gas-phase electron-impact dissociative ionization YCl3(PH3) + e⁻ → PH3⁺ + YCl3 + 2e⁻
functional: PBE0-D3(BJ)//ωB97X-D3(BJ)
remark: not checked against measurements
thermochemical threshold at 0 K: 10.59 eV

reaction Al(CH3CH(CH2)CH3)(N(CH3)2)* → Al(N(CH3)2)* + CH3CH(CH2)CH3* on Al-terminated Al3Ta(110)
functional: rev-vdW-DF2
length of the breaking Al-C bond in the transition state: 2.96 Å
transition-state imaginary-mode wavenumber with immobile slab atoms, sign dropped: 34 cm^-1
Bader charge on the adsorbate in the transition state (net): -0.89 e
ZPE correction to Ea,fwd: -0.03 eV